Computed values

Crystal	Method	Largest N-H bond length inside the adsorbate [Å]
Ta(NH2)F3 adsorbed on N-terminated ε-TaN(10-11)	rev-vdW-DF2	1.03